Calculated properties

We ran r2SCAN+D3(BJ) on tellurium-site arsenic (site 3 of 3) in ordered MoS0.5Se0.75Te0.75 [P1] (sublattice concentration 1/6) and found that its lattice constant a is 3.345 Å, its lattice constant b is 5.776 Å, its lattice constant c is 13.56 Å, its mean distance from the doped site to its 3 nearest neighbours is 2.536 Å and its change in volume per atom is -2.501 %. We ran DFT-r2SCAN on Sr3Au4Al2 [C2/m] and found that its lattice constant a is 11.66 Å, its lattice constant b is 4.598 Å, its lattice constant c is 9.044 Å, its density is 8.163 g/cm³, its mean distance to the nearest neighbour is 2.792 Å and its β of the conventional cell is 112.1 °. When SrCd6Zn4 [P-6m2] is calculated with DFT-r2SCAN, the lattice constant a is 7.705 Å, the lattice constant c is 4.472 Å, the density is 7.393 g/cm³, the mean distance to the nearest neighbour is 2.787 Å and the mean distance from Zn to its 8 nearest neighbours is 2.808 Å. We ran DFT-r2SCAN on molybdenum-site chromium (site 4 of 5) in ordered W0.375Mo0.625 [Pmm2] (10% Cr doping) and found that its lattice constant a is 3.138 Å, its lattice constant b is 4.441 Å, its lattice constant c is 8.895 Å, its mean distance from the doped site to its 8 nearest neighbours is 2.706 Å and its change in volume per atom is -1.551 %.